Simulation summary

Calculations on ZrTiO4 (I41/amd) with r2SCAN+U yield a net magnetic moment μ of 0.00 μ_B/atom. Measurements on Co2FeSi (Fm-3m) find a saturation moment per atom of 1.48 μB (full Heusler). Calculations on Co2FeSi (Fm-3m) with r²SCAN yield a net magnetic moment μ of 1.50 μ_B/atom.